First-principles data

Within LAK on r2SCAN geometries, a Zn atom (neighbours O at 1.91, 1.96, 1.98 and 2.19 Å; nearest metal Zn at 2.87 Å; 4.74 Å from the defect) at an O vacancy holding one H (charge 0; as H on metal; the missing O was bonded to 1 Ga and 3 Zn; nearest metals Zn at 1.6 Å, Ga at 1.9 Å, Zn at 2.3 Å, Zn at 2.3 Å and Ga at 3.2 Å) in amorphous Ga-Zn oxide (Ga:Zn = 1:5) (remark: a learned potential made the glass; it may ionize in a larger cell; this form is never the stable one in HSE06) is found to have a Ns↑ − Ns↓ in the atom's PAW sphere of 0.002 electrons, a p spin population ρp inside the atom's PAW sphere of 0.000 electrons and an atomic d spin population ρd within the PAW radius of 0.003 electrons.

A Ga atom (neighbours O at 1.86, 1.88, 1.89, 1.94 and 2.14 Å; nearest metal Zn at 2.94 Å; 4.63 Å from the defect) at an O vacancy holding one H (charge 0; as H on metal; the missing O was bonded to 3 Ga; nearest metals Ga at 1.7 Å, Ga at 1.9 Å, Ga at 2.3 Å, Zn at 3.4 Å and Zn at 3.7 Å) in a-GaZnO (Ga:Zn = 1:2) was studied in r²SCAN (remark: a learned potential made the glass; it may ionize in a larger cell; this form is never the stable one in HSE06), where its Ns↑ − Ns↓ in the atom's PAW sphere equals 0.008 electrons, its p spin population ρp inside the atom's PAW sphere equals 0.005 electrons and its atomic d spin population ρd within the PAW radius equals 0.001 electrons.

An In atom (neighbours O at 2.08, 2.09, 2.12 and 2.35 Å; H at 1.91 Å; nearest metal Zn at 3.03 Å; 1.91 Å from the defect) at an O vacancy holding one H (charge 0; as H on metal; the missing O was bonded to 1 In and 2 Zn; nearest metals Zn at 1.6 Å, In at 2.1 Å, Zn at 2.3 Å, In at 2.9 Å and Zn at 3.4 Å) in a-InZnO (In:Zn = 1:1) was studied in LAK on r2SCAN geometries (remark: a learned potential made the glass; this form is never the stable one in HSE06), where its Ns↑ − Ns↓ in the atom's PAW sphere equals 0.006 electrons, its p spin population ρp inside the atom's PAW sphere equals 0.010 electrons and its atomic d spin population ρd within the PAW radius equals 0.002 electrons.

Within r²SCAN, a Ga atom (neighbours O at 1.85, 1.86, 1.87 and 1.87 Å; nearest metal In at 3.03 Å; 4.89 Å from the defect) at an O vacancy holding one H (charge 0; as H on metal; the missing O was bonded to 2 In and 1 Ga; nearest metals Ga at 1.8 Å, In at 2.4 Å, In at 2.5 Å, Ga at 3.1 Å and Zn at 3.2 Å) in a-In–Ga–Zn–O with cation ratio In:Ga:Zn = 3:1:2 (remark: a learned potential made the glass; it may ionize in a larger cell; this form is never the stable one in HSE06) is found to have a Ns↑ − Ns↓ in the atom's PAW sphere of 0.006 electrons, a p spin population ρp inside the atom's PAW sphere of 0.004 electrons and an atomic d spin population ρd within the PAW radius of 0.001 electrons.